{"compound": "monoclinic Sr₂AgAuBi₂", "space_group": "Cm, monoclinic", "method": "PBEsol", "density of states within about 0.4 eV of the Fermi level [states/eV per atom]": 0.098, "energy of mixing from SrAuBi and SrAgBi in the P63mc structure [meV/atom]": 0.655}
{"compound": "CrPt2Pd", "space_group": "P4/mmm", "method": "r2SCAN", "density of states within about 0.4 eV of the Fermi level [states/eV per atom]": 1.151, "spin polarisation near the Fermi level [%]": 42.70, "highest zone-centre vibration of the computed cell [cm⁻¹]": 232.9, "largest spin moment on one atom [μB]": 3.245}
{"compound": "monoclinic Al₂BiAsTe₄", "space_group": "P2/m, monoclinic", "method": "MGGAC", "density of states within about 0.4 eV of the Fermi level [states/eV per atom]": 0.477}
{"compound": "CdMgSn", "space_group": "P4/nmm", "system": "on the lattice of CdMnSn", "method": "HSE06", "density of states within about 0.4 eV of the Fermi level [states/eV per atom]": 0.321}
{"compound": "CoNi2Ru", "space_group": "I4/mmm", "method": "r2SCAN", "density of states within about 0.4 eV of the Fermi level [states/eV per atom]": 1.599, "highest zone-centre vibration of the computed cell [cm⁻¹]": 275.3}
{"compound": "tetragonal ordered Ta₀.₅Nb₀.₅Co₃Al₂", "space_group": "I4/mmm, tetragonal", "system": "-1.5% biaxial strain in the (001) plane", "method": "AM05", "density of states within about 0.4 eV of the Fermi level [states/eV per atom]": 0.562}
{"compound": "rhombohedral Ti₄Ru", "space_group": "R-3m, rhombohedral", "method": "LDA", "density of states within about 0.4 eV of the Fermi level [states/eV per atom]": 1.068}
{"compound": "tetragonal ordered Ba₀.₇₅Sr₀.₂₅NiSi", "space_group": "I4mm, tetragonal", "method": "BEEF-vdW", "density of states within about 0.4 eV of the Fermi level [states/eV per atom]": 0.746, "energy of mixing from BaNiSi and SrNiSi in the P4/nmm structure [meV/atom]": 0.357}
{"compound": "trigonal CuCdZnO₃", "space_group": "P-3m1, trigonal", "method": "PBEsol", "density of states within about 0.4 eV of the Fermi level [states/eV per atom]": 0.407, "spin polarisation near the Fermi level [%]": -67.14, "largest spin moment on one atom [μB]": 0.583}
{"compound": "Lu3ScIn4", "space_group": "I4/mmm", "method": "r²SCAN+SOC", "density of states within about 0.4 eV of the Fermi level [states/eV per atom]": 0.694, "energy of mixing from ScIn and LuIn in the P4/mmm structure [meV/atom]": 5.309}
{"compound": "orthorhombic Ta₃Sn", "space_group": "Cmmm, orthorhombic", "method": "HSE06", "density of states within about 0.4 eV of the Fermi level [states/eV per atom]": 0.577}
{"compound": "tetragonal Sc₃Ti₃Ru₂Al₄", "space_group": "I4/mmm, tetragonal", "method": "AM05", "density of states within about 0.4 eV of the Fermi level [states/eV per atom]": 0.816}